DFT-LDA predicts that antipolar Pbca-HfO2 with 12.5% of the host cations replaced by aluminum and 6.25% by tungsten (zero pressure, one Hf26Al4W2O64 SQS) (remark: not checked against measurements) has an energy relative to the polar orthorhombic Pca2_1 phase of 10.7 meV per formula unit.
r2SCAN-D4//ωB97X-D3(BJ) gives gaseous Fe(C2Me2)(CO)4 (name: (2-butyne)tetracarbonyliron) (remark: not checked against measurements; the double hybrid and the other functionals disagree) an IE_ad of 7.40 eV and an EA (adiabatic, anion made up of loosely associated fragments) of 1.45 eV.